## CeNi<sub>5</sub>Ge<sub>3</sub> [No. 63]
r2SCAN results
energy of formation: -0.5 eV per atom

## Li<sub>2</sub>Ni<sub>3</sub>F<sub>8</sub> [No. 166]
r²SCAN+U results
energy of formation: -2.5 eV per atom